At the r2SCAN+rVV10 level, C9H11NO3S (P-1) shows a hole mass (at 12° from a) of 4.4 m_e and a hole mass (at 4° from c) of 12 m_e. At the r2SCAN level, HLaS2 (P21/m) shows a hole mass (along a) of 0.40 m_e, a hole mass (along b) of 1.0 m_e and a hole mass (normal to the ab plane) of 43 m_e. According to r2SCAN+rVV10, Cs2OsCl4F2 (I4/mmm) has a hole mass (in the ab plane) of 1.7 m_e. According to r2SCAN+rVV10, Rb3Tl3HgCl8 (R-3m) has a hole mass (in the ab plane) of 4.8 m_e and a hole mass (along c) of 2.1 m_e. At the r2SCAN level, BaF6GaIn (P3m1) shows a hole mass (in the ab plane) of 1.8 m_e and a hole mass (along c) of 4.2 m_e. According to r2SCAN, BiHI3KO10 (P-1) has a hole mass (at 9° from [011]) of 1.8 m_e, a hole mass (at 18° from [101]) of 2.2 m_e and a hole mass (at 14° from [110]) of 7.8 m_e. At the r2SCAN+rVV10 level, CaS4SiSn (P21/m) shows a hole mass (along b) of 0.59 m_e, a hole mass (at 10° from the normal to the ab plane) of 0.70 m_e and a hole mass (at 10° from a) of 0.91 m_e. At the r2SCAN level, Ba2MnNpS6 (C2/m) shows a hole mass (at 3° from c) of 0.37 m_e, a hole mass (along b) of 0.42 m_e and a hole mass (at 3° from the normal to the bc plane) of 0.88 m_e. At the r2SCAN+rVV10 level, CsNaRbSb (P-3m1) shows a hole mass (in the ab plane) of 2.8 m_e and a hole mass (along c) of 2.8 m_e. At the r2SCAN level, KPt2S3 (R-3m) shows a hole mass (in the ab plane) of 1.5 m_e and a hole mass (along c) of 2.2 m_e. According to r2SCAN+rVV10, C11H11CdN3O8 (P-1) has a hole mass (at 4° from c) of 12 m_e. At the r2SCAN+rVV10 level, InCmBr6 (C2) shows a hole mass (at 12° from the normal to the ab plane) of 0.82 m_e, a hole mass (at 12° from a) of 4.1 m_e and a hole mass (along b) of 6.8 m_e. At the r2SCAN+rVV10 level, CaYAgTe3 (C2/m) shows a hole mass (along b) of 0.15 m_e, a hole mass (at 3° from c) of 0.87 m_e and a hole mass (at 3° from the normal to the bc plane) of 2.3 m_e. At the r2SCAN level, H2SeZr (R3m) shows a hole mass (in the ab plane) of 0.46 m_e and a hole mass (along c) of 1.6 m_e. According to r2SCAN+rVV10, C7H5BrO3 (P-1) has a hole mass (at 3° from [10−1]) of 4.7 m_e and a hole mass (at 10° from b) of 20 m_e. At the r2SCAN level, tetragonal H2O4PRb shows a hole mass (in the ab plane) of 16 m_e and a hole mass (along c) of 11 m_e. At the r2SCAN+rVV10 level, Rb2Te6UY2 (C2/m) shows a hole mass (along b) of 5.3 m_e, a hole mass (at 4° from the normal to the bc plane) of 9.2 m_e and a hole mass (at 4° from c) of 24 m_e. At the r2SCAN level, Ba2BiO6Pu (C2/m) shows a hole mass (at 2° from c) of 7.1 m_e, a hole mass (along b) of 12 m_e and a hole mass (at 2° from the normal to the bc plane) of 17 m_e. At the r2SCAN+U level, Fe2TiO4 (C2/c) shows a hole mass (at 14° from c) of 2.5 m_e, a hole mass (along b) of 6.5 m_e and a hole mass (at 14° from the normal to the bc plane) of 19 m_e. According to r2SCAN+rVV10, K2SnP2 (Ibam) has a hole mass (along c) of 0.88 m_e, a hole mass (along b) of 2.3 m_e and a hole mass (along a) of 13 m_e. According to r2SCAN+rVV10, BrCl2Cs4H (P2/m) has a hole mass (along b) of 5.5 m_e and a hole mass (at 2° from [10−1]) of 29 m_e. According to r2SCAN, CaGe2O7Pu (C2) has a hole mass (along b) of 6.5 m_e, a hole mass (at 6° from a) of 6.9 m_e and a hole mass (at 6° from the normal to the ab plane) of 23 m_e. At the r2SCAN+rVV10 level, Ba3U2SnS9 (P-3m1) shows a hole mass (in the ab plane) of 6.3 m_e and a hole mass (along c) of 8.2 m_e. According to r2SCAN, 9R-BaRuO3 (R-3m) has a hole mass (in the ab plane) of 11 m_e and a hole mass (along c) of 0.77 m_e. At the r2SCAN level, CsGaHO10P3 (Pca21) shows a hole mass (along b) of 14 m_e and a hole mass (along c) of 31 m_e. According to r2SCAN+rVV10, C2H6O2N4 (P21/c) has a hole mass (along b) of 1.8 m_e, a hole mass (at 12° from c) of 4.9 m_e and a hole mass (at 12° from the normal to the bc plane) of 9.3 m_e. According to r2SCAN, Cs2Cu3F12Zr (R-3m) has a hole mass (in the ab plane) of 15 m_e and a hole mass (along c) of 9.5 m_e. At the r2SCAN+rVV10 level, C9H11FN2O5 (P21) shows a hole mass (along a) of 9.2 m_e, a hole mass (along b) of 13 m_e and a hole mass (normal to the ab plane) of 44 m_e. At the r2SCAN+rVV10 level, Ag2Br6Pt (R-3) shows a hole mass (in the ab plane) of 2.1 m_e and a hole mass (along c) of 5.3 m_e. At the r2SCAN+rVV10 level, Sr2(O2)Br3 (C2/m) shows a hole mass (along a) of 8.7 m_e, a hole mass (along b) of 16 m_e and a hole mass (normal to the ab plane) of 21 m_e. At the r2SCAN level, EuGe2InO7 (C2) shows a hole mass (along b) of 4.3 m_e, a hole mass (at 3° from the normal to the bc plane) of 6.9 m_e and a hole mass (at 3° from c) of 18 m_e. According to r2SCAN, Sr2NCl (R-3m) has a hole mass (in the ab plane) of 9.4 m_e and a hole mass (along c) of 33 m_e.